First-principles data

- SrAlSbTe4 (Ama2): DFT (r2SCAN) calculated min. direct gap 1.15 eV
- NaAu2Sn2 (I4/mmm): DFT (r2SCAN) ΔHf -0.19 eV atom⁻¹
- KLi2TaO4 (Ama2), gap: HSE06, wavelength: 589, thickness: 500: r2SCAN with independent particles and HSE06's gap high-frequency dielectric constant ε∞ in the independent-particle approximation 2.91
- YScPt2 (Pmmn): DFT (r2SCAN) D_calc 10.65 g/cm^3, E_compound − E_competing phases 44 meV per atom, cohesive energy (E_coh) 6.16 eV atom⁻¹, electronic DOS g(EF) 0.65 per eV per atom
- W4ReAlC6 (R-3m), no spin: DFT (r2SCAN) shear modulus 233 GPa, modulus of elasticity in tension 576 GPa
- NiS (Fm-3m): r2SCAN+rVV10 net magnetic moment μ 0.00 Bohr magnetons per atom
- Sr3FeN3 (P63/m): DFT (r2SCAN) D_calc 4.52 g/cm^3, E_compound − E_competing phases -37 meV per atom, cohesive energy (E_coh) 4.29 eV atom⁻¹, electronic DOS g(EF) 0.03 per eV per atom
- NaSbS2 (P2/c): DFT-PBE D_calc 3.65 g/cm^3, E_compound − E_competing phases 37 meV per atom, cohesive energy (E_coh) 3.13 eV atom⁻¹; vs expt.: NaSbS2 (β, NaCl type, high-temperature modification, Fm-3m): density 3.6 g/cm³ (X-ray density)